Calculated properties

Calculations on YAu3Ga3 (P2_1/m) with DFT-r2SCAN yield an unscreened Drude plasma frequency ħω_p of 4.43 eV, a minimum Drude plasma frequency over polarization directions of 3.23 eV, an energy of the lowest plasmon mode of 13.21 eV, a plasmonic quality factor −ε_1/ε_2 at 633 nm of 0.17, an opaque-surface solar absorptance α_sol of 35 % and a visible transmittance T_vis at a film thickness of 10 nm of 21 %.
With DFT-r2SCAN, we obtain for Y4CoZn (C2/c) a cell volume per atom of 26 Å³/atom.
With DFT-r2SCAN, we obtain for Y2PdSn3 (Cm) an ε_1 at 633 nm of 1.5 and an imaginary part of the dielectric function at 633 nm of 23.
Calculations on YPt3As (I4mm) with DFT-r2SCAN yield an avg. Bader vol. (Y) of 14.8 Å3, an avg. Bader vol. (Pt) of 20.3 Å3 and an avg. Bader vol. (As) of 15.5 Å3.
Calculations on FePd2Ag (R-3m) with DFT-r2SCAN yield a cell volume per atom of 15 Å³/atom.
With DFT-r2SCAN, we obtain for Mg2Pt (I4/mcm) an average QTAIM charge of Mg of 1.46 e and an average QTAIM charge of Pt of -2.93 e.
Calculations on ZnCr4Se8 (F-43m) with DFT-r2SCAN yield a g(E_F) of 0.14 per eV per atom.
Calculations on MnRh3H4 (Pm-3m) with DFT-r2SCAN yield a number of 3d electrons per manganese atom in filled states of 5.5, an E_F-referenced center of mass of the occupied Mn 3d partial DOS of -3.16 eV, a number of 4d electrons per rhodium atom in filled states of 8.4, an E_F-referenced center of mass of the occupied Rh 4d partial DOS of -2.79 eV, a number of 1s electrons per hydrogen atom in filled states of 1.1 and an E_F-referenced center of mass of the occupied H 1s partial DOS of -7.86 eV.
With DFT-r2SCAN, we obtain for Hf2B3 (Cmcm) an unscreened Drude plasma frequency ħω_p of 4.28 eV, a minimum Drude plasma frequency over polarization directions of 3.78 eV, an energy of the lowest plasmon mode of 22.18 eV, an opaque-surface solar absorptance α_sol of 49 %, a visible transmittance T_vis at a film thickness of 10 nm of 27 % and a bandwidth of hyperbolic dispersion of 0.00 eV.
With r2SCAN+rVV10, we obtain for Cu4Ge3SiO12 (Pmm2) a shear modulus of 32.2 GPa, an elastic modulus of 82.5 GPa, a Poisson ratio of 0.28, a ρ_calc of 4.96 g/cm^3, a bulk modulus under hydrostatic loading of 47.1 GPa and a universal elastic anisotropy index of 5.9.
With DFT-HSE06, we obtain for Ba3Fe2RhO9 (P63mc) a largest magnitude of the magnetisation integrated over one Fe-centred atomic sphere of 3.90 Bohr magnetons, a largest magnitude of the magnetisation integrated over one Rh-centred atomic sphere of 1.26 Bohr magnetons and a largest magnitude of the magnetisation integrated over one O-centred atomic sphere of 0.30 Bohr magnetons.
Calculations on Ti8Mo2Rh (C2/m) with DFT-r2SCAN yield a minimum Ti–Mo interatomic distance of 2.50 Å, a minimum Ti–Rh interatomic distance of 2.56 Å and a shortest Ti–Ti distance of 2.66 Å.
With DFT-r2SCAN, we obtain for Sc5Ga (Cmmm) a bulk elastic modulus of 63 GPa.
With r2SCAN+U+rVV10, we obtain for CsCrBr3 (C2/c) an electron m* (∥ b) of 2.0 m₀ and a m_e*[100] of 4.4 m₀.
With DFT-HSE06, we obtain for Ca3Si2As4 (P2_1/c) a calculated direct gap E_g^dir of 1.43 eV and a calculated E_gap with SO coupling of 1.41 eV.
Calculations on Mg5Zn2Al (P6_3/mmc) with DFT-r2SCAN yield an absorption cross section per unit volume of a small sphere in water from 400 to 700 nm of 6.5 μm²/μm³ and an absorption cross section per unit volume of a small sphere in water from 700 to 1350 nm of 3.5 μm²/μm³.